DFT results

compound; space group; case; theory; remark; result; experiment
KCuPdSe5; P21/m; -; r²SCAN+rVV10; -; volume per atom 24.1 Å³ per atom; -
Cs₂C₂N; I4/mmm, no. 139; -; HSE06; -; calculated E_gap 3.60 eV; -
ScNaP₂Se₆; P3̄1c, no. 163; -; a learned potential, harmonic, on a structure that the potential relaxed and DFT didn't; -; "frequency of the softest zone-centre optic mode with a machine-learning interatomic potential (negative when imaginary) 26 cm^-1; ω_max(Γ) (MLIP, no LO-TO splitting) 518 cm^-1; MLIP-predicted frequency of the softest cell-doubling mode (negative for an unstable mode) 18 cm^-1; largest imaginary phonon frequency from a machine-learning potential (given as negative, 0 if none) 0 cm^-1; highest phonon frequency from a machine-learned interatomic potential 518 cm^-1; MLIP-predicted mean phonon wavenumber 202 cm^-1"; -
CsCuFeF6; P41; -; r²SCAN; -; ΔEf -2.51 eV/atom; -
Mn₂Bi₂O₇; Fd3̄m, no. 227; -; r²SCAN+U; -; "site magnetic moment (max.) 2.69 μ_B; saturation magnetic polarisation Js 0.00 T; energy change from FM to the most stable non-FM ordering -6 meV per magnetic atom"; -
Sr3Lu2O2F8; C2/m; -; r²SCAN; -; "ρ_calc 6.07 g/cm^3; decomposition energy (negative if stable) 76 meV per atom; cohesion energy 5.91 eV/atom"; -
Ba4Sr2Ta2O11; Cm; -; r²SCAN; -; calculated minimum direct energy gap 3.68 eV; -
CrLa₂O₂I₄; C2/m, no. 12; -; r²SCAN+U; -; "ρ_calc 5.36 g/cm^3; decomposition energy (negative if stable) 66 meV per atom"; -
NaCa₄B₃O₉; Ama2, no. 40; -; an optimally tuned hybrid (PBE-based); -; "calculated Eg^dir − Eg (optimally tuned hybrid) 0.00 eV; tuned amount of Fock exchange in the short range 33.9 %; spread of the WF selected for tuning 1.01 Å²"; -
CaBiF7; Pmmn; -; r²SCAN; -; "ρ_calc 4.38 g/cm^3; decomposition energy (negative if stable) -47 meV per atom; cohesion energy 3.92 eV/atom"; -
WVNaCl₆; P312, no. 149; double counting: following, kelvin: 600; PBEsol+DMFT at 600 K, paramagnetic; -; "gap in the paramagnetic DMFT spectral function 0.0 eV; largest long-lived local moment along one axis in paramagnetic DMFT 2.6 μ_B; maximum DMFT instantaneous local moment √⟨m_z²⟩ 2.75 μ_B"; -
NaCaPt2Cd; Imm2; -; r²SCAN; -; net spin moment 0.00 Bohr magnetons per atom; -
Ba2Ir3B2; P63/mmc; no spin; r²SCAN; -; "ρ_calc 11.52 g/cm^3; cohesion energy 5.79 eV/atom; DOS at EF 0.48 per eV per atom"; -
ZnMn4S5; Imm2; -; r²SCAN; -; "site magnetic moment (max.) 4.14 μ_B; saturation magnetic polarisation Js 0.00 T; energy change from FM to the most stable non-FM ordering -167.1 meV per magnetic atom"; -
chalcopyrite zinc silicon arsenide; -; -; PBEsol; -; ρ_calc 4.75 g/cm^3; density 4.7 g/cm³ (chalcopyrite)
PtCaF₄; I4/mcm, no. 140; -; HSE06; -; calculated minimum direct energy gap 3.90 eV; -
cubic double perovskite OsScBa₂O₆; -; -; PBE; -; "site magnetic moment (max.) 1.18 μ_B; saturation magnetic polarisation Js 0.00 T; Fermi-level spin polarization magnitude 0.0 %; energy change from FM to the most stable non-FM ordering -131 meV per magnetic atom"; -
MoYbO₄Cl; C2/m, no. 12; -; r²SCAN; -; net spin moment 0.14 Bohr magnetons per atom; -
Ni₂CuTeO₆; P1, no. 1; -; r²SCAN; -; "site magnetic moment (max.) 1.63 μ_B; saturation magnetic polarisation Js 0.11 T; energy change from FM to the most stable non-FM ordering -20.6 meV per magnetic atom"; -
ZnAu₅Pr; P4₂/mmc, no. 131; -; r²SCAN; -; volume per atom 19.4 Å³ per atom; -
MnFe3As2; P4mm; -; r²SCAN; -; ΔEf -0.15 eV/atom; -
PtKF₅; C2/m, no. 12; no spin; r²SCAN; -; volume per atom 15.8 Å³ per atom; -
Co₂P₃O₁₀; P2₁, no. 4; -; r²SCAN+U; -; net spin moment 0.00 Bohr magnetons per atom; -
BaI₉; Cm, no. 8; -; PBE; -; ΔEf -0.53 eV/atom; -
CuY₂Si₃; Pmm2, no. 25; -; r²SCAN; -; calculated E_gap 0.00 eV; -
tantalum oxytrifluoride (TaOF₃); I4/m, no. 87; -; r²SCAN+rVV10; -; ΔEf -3.32 eV/atom; -
NbPbTl₃O₅; Cm, no. 8; -; r²SCAN+rVV10; -; volume per atom 17.4 Å³ per atom; -
Be₄KF₉; P6̄c2, no. 188; -; r²SCAN0; -; volume per atom 11.1 Å³ per atom; -
UFe₃O₆; R3̄, no. 148; -; r²SCAN+rVV10; the magnetic order is undecided; net spin moment 1.20 Bohr magnetons per atom; -
PbF2; P4/nmm; -; PBE0; -; ΔEf -2.36 eV/atom; PbF2 (orthorhombic, Pnma): formation enthalpy -664 kJ/mol
VSiB; I4₁/amd, no. 141; -; r²SCAN; -; net spin moment 0.00 Bohr magnetons per atom; -
Be5(BF4)2F8; P-4; -; r²SCAN; -; "ρ_calc 1.39 g/cm^3; cohesion energy 5.28 eV/atom"; -